Simulation summary

Compound; Symmetry; Theory; Result
Au6 Ca1 Zn4; P-6m2; r²SCAN; "absorptive part of the interband relative permittivity at 0.5 eV 95; absorptive part of the interband relative permittivity at 0.75 eV 70; absorptive part of the interband relative permittivity at 1 eV 58; absorptive part of the interband relative permittivity at 1.25 eV 37; absorptive part of the interband relative permittivity at 1.5 eV 24; absorptive part of the interband relative permittivity at 2 eV 12"
CaAuSn2; Cmcm; r²SCAN; "absorptive part of the interband relative permittivity at 3 eV 19; absorptive part of the interband relative permittivity at 5 eV 4.6"
N2 Ta1 Y1; Pnma; r²SCAN; "absorptive part of the interband relative permittivity at 0.5 eV 36; absorptive part of the interband relative permittivity at 0.75 eV 27; absorptive part of the interband relative permittivity at 1 eV 21; absorptive part of the interband relative permittivity at 1.25 eV 17; absorptive part of the interband relative permittivity at 1.5 eV 16; absorptive part of the interband relative permittivity at 2 eV 17"
Ge2 Ir1 Se2 Te2; C2/m; r2SCAN+rVV10; "absorptive part of the interband relative permittivity at 0.5 eV 28; absorptive part of the interband relative permittivity at 0.75 eV 17; absorptive part of the interband relative permittivity at 1 eV 12; absorptive part of the interband relative permittivity at 1.25 eV 4.5; absorptive part of the interband relative permittivity at 1.5 eV 3.5; absorptive part of the interband relative permittivity at 2 eV 12"
Ag1 Cu1 Zr2; P4mm; r²SCAN; "absorptive part of the interband relative permittivity at 0.5 eV 9.4; absorptive part of the interband relative permittivity at 0.75 eV 11; absorptive part of the interband relative permittivity at 1 eV 19; absorptive part of the interband relative permittivity at 1.25 eV 23; absorptive part of the interband relative permittivity at 1.5 eV 27; absorptive part of the interband relative permittivity at 2 eV 27"
In2 Pt3 Sc2; C2/m; r²SCAN; "absorptive part of the interband relative permittivity at 3 eV 12; absorptive part of the interband relative permittivity at 5 eV 11"
As1 Co1 O1 Sm1; P4/nmm; r²SCAN; "absorptive part of the interband relative permittivity at 0.5 eV 4.4; absorptive part of the interband relative permittivity at 0.75 eV 2.4; absorptive part of the interband relative permittivity at 1 eV 4.6; absorptive part of the interband relative permittivity at 1.25 eV 5.9; absorptive part of the interband relative permittivity at 1.5 eV 9.5; absorptive part of the interband relative permittivity at 2 eV 9.5"
Tm2ReC2; Pnma; r²SCAN; "absorptive part of the interband relative permittivity at 3 eV 12; absorptive part of the interband relative permittivity at 5 eV 6.6"